Simulation summary

Q: What does SevenNet-l3i5 (machine-learned potential) give for a neutral interstitial H atom in KNbO3 [Amm2, #38] (30-atom cell, chemical potentials of the pure elements)?
A: The defect formation energy is 0.36 eV.

Task: estimate the revPBE result for a neutral vacant O site (site 5 of 9) in rhombohedral Ca3SiO5 [R3m, #160] (27-atom cell, chemical potentials of the pure elements) (remark: doubtful: it includes the strain energy of another functional's geometry).
Answer: defect formation energy 5.37 eV